Computed values

At the r2SCAN level, ZrTiIr2 (space group P4/mmm) shows a bare conduction-electron plasma energy Ep of 5.01 eV, a ħω of the lowest plasmon of 13.01 eV, a total solar absorptance of an opaque surface of 43 %, a luminous transmittance of a 10 nm thick film of 14 %, a width of the photon-energy range with hyperbolic dispersion of 0.00 eV and an interband ε2 averaged over 800–2500 nm of 22.

At the r2SCAN level, tetragonal Ca2HfPt4Si3 (space group No. 115) shows a width of the photon-energy range with hyperbolic dispersion of 0.00 eV and an interband ε2 averaged over 800–2500 nm of 31.